[HSE] substitutional nitrogen (N_O) with additional hydrogen near the a-Al2O3/a-InGaZn4O7 heterointerface, d_int = 6.4 Å (in a-InGaZn4O7, from interface #1) (remark: one site in one model): total spin magnetization in charge state +4 = 2 μ_B, Hirshfeld spin population of the most spin-polarized atom, N, charge state +4 = 1.09 μ_B
[HSE] interstitial H near the Al2O3/GaN(0001) interface, interface 1: amorphous Al2O3 on the (0001) Ga-terminated face of GaN, site 0.6 Å into the Al2O3, bonded to 1 O at q = +1, to 1 Al at q = -1 (remark: one site in one model): total spin magnetization in charge state 0 = 1 μ_B, IAO charge of the H atom, charge state 0 = 0.05 e, Hirshfeld spin population of the most spin-polarized atom, H, charge state 0 = 0.39 μ_B
[HSE] V_Ga decorated with H near the a-SiO2/a-InGaZnO4 interface, d_int = 2.6 Å (in a-InGaZnO4, from interface #1) (remark: one site in one model): total spin magnetization in charge state 0 = 0.00 μ_B, shortest interatomic distance from the H atom to a bonded neighbour, O, charge state 0 = 0.972 Å, IAO charge of the H atom, charge state 0 = 0.40 e
[HSE] H adatom defect in free-standing monolayer h-BN (remark: such sites, shapes and spins missed their lab check): net spin polarization N_↑ − N_↓ in the +1 charge state = 0.0 μ_B, nearest-neighbor H–N distance in charge state +1 = 1.03 Å, Bader charge of H for the defect in charge state +1 = 0.43 e, net spin polarization N_↑ − N_↓ in the 0 charge state = 1 μ_B, nearest-neighbor H–B distance in charge state 0 = 3.70 Å, Bader charge of H for the defect in charge state 0 = 0.00 e
[HSE] Si DB backed by three N atoms near the interface of Si3N4 with the polar faces of Al0.25Ga0.75N, depth 5.1 Å in a-Si3N4 from interface 2 with the N face (000-1) of Al0.25Ga0.75N (remark: one site in one model): total spin magnetization in charge state 0 = 1 μ_B, shortest interatomic distance from the Si atom to a bonded neighbour, N, charge state 0 = 1.697 Å, IAO charge of the Si atom, charge state 0 = 1.09 e, Hirshfeld spin population of the most spin-polarized atom, Si, charge state 0 = 0.57 μ_B
[HSE] interstitial H near the Si0.5Ge0.5/Si(001) heterointerface, Si0.5Ge0.5 coherent with the Si substrate, d = 6.8 Å into Si from interface 1, 2-fold Si coordination for q = +1, 1-fold for q = -1 (remark: one site in one model): total spin magnetization in charge state -1 = 0.00 μ_B, shortest interatomic distance from the H atom to a bonded neighbour, Si, charge state -1 = 1.714 Å, IAO charge of the H atom, charge state -1 = -0.24 e
[HSE] free-standing 2H-WTe2 monolayer with an adsorbed O atom (remark: the same atoms are lower as another defect; such sites, shapes and spins missed their lab check): net spin polarization N_↑ − N_↓ in the 0 charge state = 0.0 μ_B, nearest-neighbor O–Te distance in charge state 0 = 1.82 Å, O height above the top atomic layer in charge state 0 = 1.52 Å, Bader charge of O for the defect in charge state 0 = -1.10 e, net spin polarization N_↑ − N_↓ in the -1 charge state = 1 μ_B, nearest-neighbor O–Te distance in charge state -1 = 1.83 Å
[HSE] interstitial H near the interface of amorphous HfO2 on amorphous InGaZn4O7, 4.7 Å into the amorphous HfO2 from interface 1, bonded to 1 O at charge +1, bonded to 3 Hf at charge -1 (remark: one site in one model): total spin magnetization in charge state -1 = 0.00 μ_B, shortest interatomic distance from the H atom to a bonded neighbour, Hf, charge state -1 = 1.972 Å, IAO charge of the H atom, charge state -1 = -0.31 e
[HSE] near-interface H_i at the GaAs(001)/pseudomorphic Al0.25Ga0.75As interface, 5.6 Å into the Al0.25Ga0.75As from interface 1, bonded to 1 As + 1 Ga at charge +1, bonded to 1 Al at charge -1 (remark: one site in one model): total spin magnetization in charge state -1 = 0.00 μ_B, shortest interatomic distance from the H atom to a bonded neighbour, Al, charge state -1 = 1.701 Å, IAO charge of the H atom, charge state -1 = -0.25 e
[HSE] interstitial H near the Si(001)/HfO2 interface, 0.9 Å into the Si from interface 1, the upper (001) face of Si against HfO2, bonded to 1 O at charge +1, bonded to 1 Si at charge -1 (remark: one site in one model): total spin magnetization in charge state 0 = 1 μ_B, shortest interatomic distance from the H atom to a bonded neighbour, Si, charge state 0 = 1.526 Å, IAO charge of the H atom, charge state 0 = -0.17 e, Hirshfeld spin population of the most spin-polarized atom, Si, charge state 0 = 0.32 μ_B
[HSE] substitutional As on the Se site in freestanding 1T-ZrSe2 monolayer (remark: such sites, shapes and spins missed their lab check): net spin polarization N_↑ − N_↓ in the +2 charge state = 1 μ_B, nearest-neighbor As–Se distance in charge state +2 = 2.49 Å, Bader charge of As for the defect in charge state +2 = -0.36 e, net spin polarization N_↑ − N_↓ in the +1 charge state = 0.0 μ_B, nearest-neighbor As–Se distance in charge state +1 = 2.54 Å, Bader charge of As for the defect in charge state +1 = -0.65 e
[HSE] Mo-site P in free-standing 2H-MoTe2 single layer (remark: such sites, shapes and spins missed their lab check): net spin polarization N_↑ − N_↓ in the +1 charge state = 2 μ_B, nearest-neighbor P–Te distance in charge state +1 = 2.60 Å, Bader charge of P for the defect in charge state +1 = -0.28 e, nearest-neighbor P–Te distance in charge state 0 = 2.61 Å, Bader charge of P for the defect in charge state 0 = -0.29 e, nearest-neighbor P–Te distance in charge state -1 = 2.60 Å
[HSE] Ga dangling bond (backed by three As) with Si in place of the Ga near the interface of Al2O3 on In0.5Ga0.5As(110), d = 0.8 Å from interface 2 into In0.5Ga0.5As, lower In0.5Ga0.5As(110)/Al2O3 interface (remark: one site in one model): total spin magnetization in charge state +1 = 1 μ_B, shortest interatomic distance from the Si atom to a bonded neighbour, As, charge state +1 = 2.366 Å, IAO charge of the Si atom, charge state +1 = 0.20 e, Hirshfeld spin population of the most spin-polarized atom, Si, charge state +1 = 0.53 μ_B
[HSE06+D3(BJ)] O dangling bond (backed by two Hf) with F in place of the O near the interface of amorphous HfO2 on monolayer WSe2, d_int = 1.1 Å (in a-HfO2, from interface #1) (remark: one site in one model): total spin magnetization in charge state 0 = 0.00 μ_B, shortest interatomic distance from the F atom to a bonded neighbour, Hf, charge state 0 = 2.051 Å, IAO charge of the F atom, charge state 0 = -0.51 e
[HSE] In on Sn's site in free-standing monolayer SnSe (puckered) (remark: such sites, shapes and spins missed their lab check): net spin polarization N_↑ − N_↓ in the +1 charge state = 0.0 μ_B, nearest-neighbor In–Se distance in charge state +1 = 2.60 Å, Bader charge of In for the defect in charge state +1 = 1.15 e, net spin polarization N_↑ − N_↓ in the 0 charge state = 1 μ_B, nearest-neighbor In–Se distance in charge state 0 = 2.69 Å, Bader charge of In for the defect in charge state 0 = 0.86 e
[HSE] V_O near the a-HfO2/a-In3GaZn2O8 interface, a-In3GaZn2O8 side, 5.0 Å from interface 1, local coordination 3 Ga + 1 Zn (remark: one site in one model): total spin magnetization in charge state 0 = 0.00 μ_B, minimum Ga–Ga distance across the vacancy (q = 0) = 2.78 Å
[HSE] a Si dangling bond (backed by three O) near the interface of SiO2 on Si(001) (model 4), 3.3 Å into the amorphous SiO2 from interface 1 (remark: one site in one model): total spin magnetization in charge state -1 = 0.00 μ_B, shortest interatomic distance from the Si atom to a bonded neighbour, O, charge state -1 = 1.714 Å, IAO charge of the Si atom, charge state -1 = 0.91 e, Hirshfeld spin population of the most spin-polarized atom, Si, charge state -1 = -0.13 μ_B
[HSE] Si DB (three C back bonds) with the DB atom replaced by Sb near the interface of SiO2 on the (0001) and (000-1) faces of 4H-SiC, Si-face (0001) 4H-SiC under study at interface 1 with SiO2, defect depth 0.8 Å in the 4H-SiC (remark: one site in one model): total spin magnetization in charge state +2 = 0.00 μ_B, shortest interatomic distance from the Sb atom to a bonded neighbour, C, charge state +2 = 2.045 Å, IAO charge of the Sb atom, charge state +2 = 1.51 e
[HSE] O vacancy near the Al2O3/4H-SiC(0001) interface, interface 2 between 4H-SiC (C face, (000-1)) and amorphous Al2O3, 2.2 Å into the Al2O3, 3 Al nearest neighbours (remark: one site in one model): total spin magnetization in charge state +1 = 1 μ_B, minimum Al–Al distance across the vacancy (q = +1) = 2.95 Å, Hirshfeld spin population of the most spin-polarized atom, Al, charge state +1 = 0.31 μ_B
[r²SCAN] interstitial Mo in a-SiOₓ with stoichiometry parameter x = 1.5, defect charge 0, ensemble average over cells (remark: the glass is a bond-switching model; an electronic state is unsure): total magnetisation at the diffusion saddle point = 1 μ_B, distance between Mo and the closest neighboring atom in the activated state of migration = 1.93 Å, E_strain of the glass (transition state of migration) = 5.76 eV
[HSE] an O vacancy near the interface of amorphous HfO2 on amorphous InGa3Zn2O8, 0.7 Å into the amorphous InGa3Zn2O8 from interface 1, at a site bonded to 1 Ga + 1 Hf + 1 Zn (remark: one site in one model): total spin magnetization in charge state +1 = 1 μ_B, minimum Ga-Zn distance across the vacancy (q = +1) = 2.72 Å, Hirshfeld spin population of the most spin-polarized atom, Ga, charge state +1 = 0.32 μ_B
[HSE] V_Si near the Si3N4/Si(001) interface, 1.1 Å into the Si from interface 2, at a site bonded to 2 N + 2 Si (remark: one site in one model): total spin magnetization in charge state +2 = 0.00 μ_B, minimum N-Si distance across the vacancy (q = +2) = 1.73 Å
[HSE] S-site Ge in free-standing 2H-WS2 single layer (remark: such sites, shapes and spins missed their lab check): net spin polarization N_↑ − N_↓ in the -1 charge state = 1 μ_B, nearest-neighbor Ge–W distance in charge state -1 = 2.52 Å, Bader charge of Ge for the defect in charge state -1 = 0.01 e, net spin polarization N_↑ − N_↓ in the -2 charge state = 0.0 μ_B, nearest-neighbor Ge–W distance in charge state -2 = 2.64 Å, Bader charge of Ge for the defect in charge state -2 = -0.03 e
[r²SCAN+rVV10] isolated Ne atom on a suspended pristine bilayer of hexagonal SiO2, in its well within the opening: M_tot (spin) = 0.00 μ_B